formula; method; remark; result
Pt3Sn(111) on a MgO(001) substrate; r2SCAN+rVV10 with HSE06 band edges; -; electron barrier 3.98 eV
cubic CoSi(100)/cubic In2O3(100); r2SCAN+rVV10; -; shortest distance across 1.67 Å
cubic GaAs(110) on tetragonal ZnGeAs2(110); r2SCAN+rVV10; not checked against measurements; "valence offset (film less substrate) -0.12 eV; conduction offset (film less substrate) 0.21 eV"
orthorhombic MgGeN2(010)/spinel MgIn2S4(100); r2SCAN+rVV10; -; "work of separation 1.15 J/m²; shortest distance across 2.00 Å; interface dipole -0.96 eV"